First-principles data

Formula; Symmetry; Case; Method; Remark; Result
Sc3Sn; Pm-3m; (111) surface, 7.7 Å film; rev-vdW-DF2; -; density of states within about 0.2 eV of the Fermi energy 1.741 states/eV per atom
orthorhombic NbPd2; Immm, #71; (0 1 0) surface, thickness t = 11.7 Å; r2SCAN meta-GGA; -; density of states within about 0.2 eV of the Fermi energy 0.829 states/eV per atom
MnNi4Ge; C2/m; (100) surface, 15.0 Å film; HSEsol; -; "density of states within about 0.2 eV of the Fermi energy 0.258 states/eV per atom; spin polarisation in the vicinity of the Fermi level 1.72 %; largest on-site spin moment 3.889 Bohr magnetons"
tetragonal Ba2CoN2; I4/mmm, #139; -; HSE06 hybrid DFT; -; "density of states within about 0.2 eV of the Fermi energy 0.284 states/eV per atom; spin polarisation in the vicinity of the Fermi level 100 %; largest on-site spin moment 1.279 Bohr magnetons"
ZrMoS2Te2; Cm; -; r2SCAN+rVV10; -; density of states within about 0.2 eV of the Fermi energy 0.627 states/eV per atom
Zr6MoAg; C2/m; (100) surface, 9.3 Å film; r2SCAN meta-GGA; -; density of states within about 0.2 eV of the Fermi energy 0.964 states/eV per atom
orthorhombic HfPtPd2; Cmcm, #63; -; r2SCAN+SOC; -; density of states within about 0.2 eV of the Fermi energy 0.248 states/eV per atom
Pt2AuAg3; P-3m1; (0001) surface, 21.2 Å film; r2SCAN meta-GGA; doubtful; density of states within about 0.2 eV of the Fermi energy 0.331 states/eV per atom
rhombohedral Ba6IrPt; R-3, #148; (11-20) surface, thickness t = 11.4 Å; optB88-vdW; -; density of states within about 0.2 eV of the Fermi energy 0.851 states/eV per atom
tetragonal Y4RuNi3; P4/mmm, #123; -; SOGGA; -; density of states within about 0.2 eV of the Fermi energy 0.548 states/eV per atom
Pd2B; Pnnm; (010) surface, 5.1 Å film; SG4; doubtful; density of states within about 0.2 eV of the Fermi energy 0.503 states/eV per atom
Hf3NiGe2; Pnma; (100) surface, 10.6 Å film; HSE06 hybrid DFT; -; density of states within about 0.2 eV of the Fermi energy 0.375 states/eV per atom
orthorhombic CaIrGa4; Pmma, #51; (0 0 1) surface, thickness t = 13.8 Å; HSE06 hybrid DFT; -; density of states within about 0.2 eV of the Fermi energy 0.356 states/eV per atom
rhombohedral Ta6NbCo6; R-3m, #166; (10-11) surface, thickness t = 4.2 Å; HSEsol; -; "density of states within about 0.2 eV of the Fermi energy 0.522 states/eV per atom; spin polarisation in the vicinity of the Fermi level -14.64 %; largest on-site spin moment 1.661 Bohr magnetons"
IrRhZn4Si2; -; (11-20)-cut slab, roughly 8 Å in thickness, outermost Ir sites occupied by Ru; r2SCAN meta-GGA; -; density of states within about 0.2 eV of the Fermi energy 0.478 states/eV per atom
NbTi2SiC4; P3m1; (11-20) surface, 8.1 Å film; r2SCAN meta-GGA; -; density of states within about 0.2 eV of the Fermi energy 0.317 states/eV per atom
orthorhombic Mg8Au3Sn2; Cmmm, #65; (0 1 0) surface, thickness t = 20.5 Å; DFT (PBEsol); -; density of states within about 0.2 eV of the Fermi energy 0.439 states/eV per atom
tetragonal MgTaN2; I4_1/amd, #141; (1 0 1) surface, thickness t = 7.7 Å; HSEsol+SOC; -; density of states within about 0.2 eV of the Fermi energy 0.114 states/eV per atom
Ti3CoS6; R-3; (11-20) surface, 5.7 Å film; DFT-LDA; -; density of states within about 0.2 eV of the Fermi energy 0.561 states/eV per atom
monoclinic La3Au2Si4; C2/m, #12; (0 1 0) surface, thickness t = 4.2 Å; DFT (PBEsol); -; density of states within about 0.2 eV of the Fermi energy 0.567 states/eV per atom
orthorhombic TiV3; Cmcm, #63; -; HSE06 hybrid DFT; -; density of states within about 0.2 eV of the Fermi energy 1.077 states/eV per atom
orthorhombic LaIrGe2; Cmcm, #63; (0 0 1) surface, thickness t = 8.7 Å; r2SCAN+SOC; -; density of states within about 0.2 eV of the Fermi energy 0.580 states/eV per atom
rhombohedral RbDyO2; R-3m, #166; -; r2SCAN meta-GGA; -; "density of states within about 0.2 eV of the Fermi energy 1.078 states/eV per atom; average Fermi velocity 0.564 10⁵ m/s; spin polarisation in the vicinity of the Fermi level -100 %; largest on-site spin moment 4.889 Bohr magnetons"
cubic AuBiTe; P2_13, #198; (0 0 1) surface, thickness t = 13.8 Å; r2SCAN+D3(BJ)-ATM+SOC; -; density of states within about 0.2 eV of the Fermi energy 0.397 states/eV per atom
Ti4NbGe3; I4/mcm; (101) surface, 6.8 Å film; DFT (PBEsol); -; density of states within about 0.2 eV of the Fermi energy 1.065 states/eV per atom
rhombohedral Co4PtNi2; R3m, #160; (11-20) surface, thickness t = 3.8 Å; DFT (PBEsol); -; "density of states within about 0.2 eV of the Fermi energy 1.409 states/eV per atom; spin polarisation in the vicinity of the Fermi level -71.82 %; largest on-site spin moment 2.014 Bohr magnetons"
ScAu4; I4/m; (001) surface, 8.1 Å film; HSE06 hybrid DFT; -; density of states within about 0.2 eV of the Fermi energy 0.474 states/eV per atom
tetragonal TiAgAl2; I-4m2, #119; (1 0 0) surface, thickness t = 3.9 Å; DFT (PBEsol); -; density of states within about 0.2 eV of the Fermi energy 1.315 states/eV per atom
tetragonal MnGaSn; I4/mmm, #139; (0 0 1) surface, thickness t = 12.2 Å; DFT-LDA; -; "density of states within about 0.2 eV of the Fermi energy 0.930 states/eV per atom; spin polarisation in the vicinity of the Fermi level -11.51 %; largest on-site spin moment 2.074 Bohr magnetons"
Sc3RuCo2Sn3; P-62m; (10-10) surface, 19.2 Å film; DFT (PBEsol); -; "density of states within about 0.2 eV of the Fermi energy 0.715 states/eV per atom; spin polarisation in the vicinity of the Fermi level 0.04 %; largest on-site spin moment 0.299 Bohr magnetons"
monoclinic Ta2W2C3Si; C2/m, #12; -; HSE12s; -; density of states within about 0.2 eV of the Fermi energy 0.333 states/eV per atom
orthorhombic Mo3GeSi5; Imm2, #44; (0 1 0) surface, thickness t = 14.4 Å; HSE06 hybrid DFT; -; density of states within about 0.2 eV of the Fermi energy 0.281 states/eV per atom